Computed values

r²SCAN+D3(BJ)-ATM gives Br substituting for O (2-fold site) in Ba5V5O14 (P-3m1) (1 in 14) a net μ$_{spin}$ per cell of 8 Bohr magnetons and a maximum spin magnetic moment on a single atom of 1.888 Bohr magnetons.

r²SCAN+rVV10 gives substitutional germanium on the tantalum site in monoclinic Ba$_2$BiTaO$_6$ (1 in 4) (remark: doubtful) a net μ$_{spin}$ per cell of 0.928 Bohr magnetons.

r²SCAN predicts that a neutral magnesium vacancy in MgZn$_2$Se$_3$ (I$\bar{4}$m2, no. 119) (30-atom cell) has a net μ$_{spin}$ per cell of 1.996 Bohr magnetons and a maximum spin magnetic moment on a single atom of 0.236 Bohr magnetons.

optB86b-vdW+U predicts that substitutional chromium on the hafnium site in CdI2-type hafnium disulphide (1 in 9) (remark: doubtful: the moment doesn't fit the electron count, so bands are partly filled on this k-mesh) has a net μ$_{spin}$ per cell of 2.914 Bohr magnetons and a maximum spin magnetic moment on a single atom of 3.098 Bohr magnetons.

HSE06+D3(BJ) gives Ta substituting for V in 1T-VSe2 (P-3m1) (1 in 9) a net μ$_{spin}$ per cell of 10 Bohr magnetons and a maximum spin magnetic moment on a single atom of 1.696 Bohr magnetons.

r²SCAN predicts that substitutional tin on the gallium site in CsGaS$_3$ (P2$_1$/c, no. 14) (1 in 8) has a net μ$_{spin}$ per cell of 1 Bohr magnetons and a maximum spin magnetic moment on a single atom of 0.173 Bohr magnetons.

r²SCAN+rVV10 predicts that Na substituting for Mo in 2H-MoS2 (P63/mmc) (1 in 18) (remark: doubtful: the moment doesn't fit the electron count, so bands are partly filled on this k-mesh) has a net μ$_{spin}$ per cell of 1.121 Bohr magnetons and a maximum spin magnetic moment on a single atom of 0.145 Bohr magnetons.

AK13 predicts that a neutral S vacancy in NaZnSO4F (C2/c) (32-atom cell) has a net μ$_{spin}$ per cell of 6 Bohr magnetons and a maximum spin magnetic moment on a single atom of 1.338 Bohr magnetons.